Calculated properties

When RbBO$_{2}$ in #167 is calculated with r²SCAN, the strongest infrared line is 1418 cm-1, the strongest infrared line's intensity is 1094 km/mol, the total infrared intensity is 2405 km/mol and the highest polar longitudinal frequency is 1495 cm-1. When BaZrO$_{3}$ in #140 is calculated with r²SCAN, the strongest infrared line is 198 cm-1, the strongest infrared line's intensity is 2161 km/mol, the total infrared intensity is 6864 km/mol and the highest polar longitudinal frequency is 691 cm-1. We ran r²SCAN on Ba$_{2}$BiScO$_{6}$ in #225 and found that its strongest infrared line is 231 cm-1, its strongest infrared line's intensity is 4892 km/mol, its total infrared intensity is 10070 km/mol and its highest polar longitudinal frequency is 672 cm-1. We ran r²SCAN on CaSnO3 in Imma and found that its strongest infrared line is 316 cm-1, its strongest infrared line's intensity is 505 km/mol, its total infrared intensity is 3742 km/mol and its highest polar longitudinal frequency is 766 cm-1. We ran r2SCAN+rVV10 and r2SCAN on LaPS4 in I41/acd and found that its strongest infrared line is 558 cm-1, its strongest infrared line's intensity is 757 km/mol, its total infrared intensity is 2214 km/mol and its highest polar longitudinal frequency is 584 cm-1. We ran r2SCAN+rVV10 and r2SCAN on SrAl2Cl8 in I41/acd and found that its strongest infrared line is 488 cm-1, its strongest infrared line's intensity is 883 km/mol, its total infrared intensity is 2013 km/mol and its highest polar longitudinal frequency is 548 cm-1. We ran r2SCAN+rVV10 and r2SCAN on SrAg$_{2}$(CO$_{3}$)$_{2}$ in #147 and found that its strongest infrared line is 1392 cm-1, its strongest infrared line's intensity is 6043 km/mol, its total infrared intensity is 7413 km/mol and its highest polar longitudinal frequency is 1502 cm-1. When Ba$_{3}$W$_{2}$O$_{9}$ in #167 is calculated with r²SCAN, the strongest infrared line is 748 cm-1, the strongest infrared line's intensity is 3024 km/mol, the total infrared intensity is 9968 km/mol and the highest polar longitudinal frequency is 854 cm-1.